Within harmonic transition-state theory on rev-vdW-DF2, N–O bond cleavage in adsorbed NO on Ru(101̄1), leaving N* and O* (remark: this method missed its lab check on barriers) is found to have a log10 of the rate constant of the forward reaction in s⁻¹ at 200 °C of 11.8, a log10 of the rate constant of the forward reaction in s⁻¹ at 300 °C of 12.0, a log10 of the rate constant of the forward reaction in s⁻¹ at 400 °C of 12.2 and a log10 of the reverse rate constant in s⁻¹ at 300 °C, per site at unit coverages of -7.8.
the reaction cyclo[C(CH2CH3)CH2CH2CH2CHCH]* → cyclo[C(CH2CH3)CH2CH2CHCHCH]* + H* on Mo(110) was studied in harmonic transition-state theory on rev-vdW-DF2 (remark: this method missed its lab check on barriers), where its log10 of the rate constant of the forward reaction in s⁻¹ at 200 °C equals 12.0, its log10 of the rate constant of the forward reaction in s⁻¹ at 300 °C equals 12.3, its log10 of the rate constant of the forward reaction in s⁻¹ at 400 °C equals 12.5 and its log10 of the reverse rate constant in s⁻¹ at 300 °C, per site at unit coverages equals 5.3.